Computed values

| formula | symmetry | system | theory | transition level above valence band (+1/-1) [eV] | transition level below conduction band (+1/-1) [eV] |
|---|---|---|---|---|---|
| AgZnAlF₆ | P3̄1c | point defect Hᵢ | HSE06 | 3.17 | 1.48 |